Computed values

ZrSiSe [P4/nmm]
functional: r2SCAN
net spin moment: 0.0 μB/atom

MgTi(BO3)2 [R-3]
functional: HSE06
calculated lowest direct bandgap: 4.69 eV

LuNi4Bi [F-43m]
functional: r2SCAN
volume: 15 Å3/atom

CaGdCrO4 [Aem2]
functional: r2SCAN
D_calc: 6.12 g/cm3
energy above the convex hull of competing phases: 34 meV per atom
cohesive energy E_c: 6.13 eV per atom

EuBrCl [Pnma]
functional: r2SCAN+rVV10
formation energy: -2.6 eV per atom

LaGa(BO3)2 [R-3c]
functional: r2SCAN
volume: 11 Å3/atom

Ta7Co4B7Te2 [Cm]
functional: r2SCAN+rVV10
D_calc: 11.60 g/cm3
energy above the convex hull of competing phases: 164 meV per atom
cohesive energy E_c: 6.88 eV per atom
density of states at the Fermi level: 0.34 per eV per atom

Cs2LiBS3 [Pc]
functional: PBE
formation energy: -1.1 eV per atom

Hg2Si5O12 [P-4]
functional: PBE
volume: 33 Å3/atom

Mg2Mn3ReO8 [C2/m]
functional: r2SCAN
net spin moment: 0.4 μB/atom

Nd5Tl4 [P63/mcm]
functional: PBE
formation energy: -0.4 eV per atom

Hf7O8N4 [P1], gap: HSE06, wavelength: 589, thickness: 500
functional: r2SCAN+rVV10 with independent particles and HSE06's gap
ion-clamped dielectric constant within the independent-particle approximation (IPA): 5.27

WF3 [Fd-3m]
functional: r2SCAN+U+rVV10
maximum local moment m_max: 1.51 μ_B
magnetization: 0.00 T
FM stabilisation energy against the most favourable competing order: -17 meV per magnetic atom

Li2Hg3S4 [Cm]
functional: r2SCAN+rVV10
net spin moment: 0.0 μB/atom

Li3BaCuSe3 [Pmma]
functional: r2SCAN+rVV10
volume: 20 Å3/atom

CaMnC [P4/nmm]
functional: r2SCAN
formation energy: -0.1 eV per atom

AcBiPo [I4/mmm]
functional: r2SCAN+rVV10
volume: 36 Å3/atom

CsBrF2 [R-3m]
functional: r2SCAN+rVV10
G: 12 GPa
Young's modulus: 31 GPa

PaOBrF2 [C2/m]
functional: r2SCAN+rVV10
D_calc: 5.70 g/cm3
cohesive energy E_c: 5.97 eV per atom

Ba3Mn2O8 [R-3m]
functional: r2SCAN+U
calculated lowest direct bandgap: 2.16 eV

BaSrNbMoO6 [P4/nmm]
functional: r2SCAN
formation energy: -2.9 eV per atom

BaHgSe2 [C2/m]
functional: r2SCAN+rVV10
G: 14 GPa
Young's modulus: 35 GPa

P4S6 [P21/m]
functional: r2SCAN+D4
D_calc: 2.20 g/cm3
energy above the convex hull of competing phases: 15 meV per atom

KBa3SnSb [R3m]
functional: HSE06
calculated lowest direct bandgap: 0.84 eV

LaRu3Ge2 [P6/mmm]
functional: r2SCAN
formation energy: -0.5 eV per atom

NiCrO(AsO4) [C2/c]
functional: r2SCAN+U
maximum local moment m_max: 2.44 μ_B
magnetization: 0.13 T
FM stabilisation energy against the most favourable competing order: -14 meV per magnetic atom

Rb2MgCoF6 [P4/mmm]
functional: r2SCAN+U
net spin moment: 0.0 μB/atom

RuBr2Cl6 [P-1]
functional: optB86b-vdW
maximum local moment m_max: 1.10 μ_B
magnetization: 0.00 T
FM stabilisation energy against the most favourable competing order: -6 meV per magnetic atom

MgBe2H6 [F222]
functional: r2SCANh
net spin moment: 0.0 μB/atom

Cs3MnO4 [I-42m]
functional: r2SCAN+U
remark: the magnetic order is undecided
maximum local moment m_max: 1.57 μ_B
magnetization: 0.12 T
FM stabilisation energy against the most favourable competing order: 0.0 meV per magnetic atom

K2AuBr4 [P4/mmm]
functional: r2SCAN
volume: 35 Å3/atom

Tl2IBr [I41/amd]
functional: r2SCAN
net spin moment: 0.0 μB/atom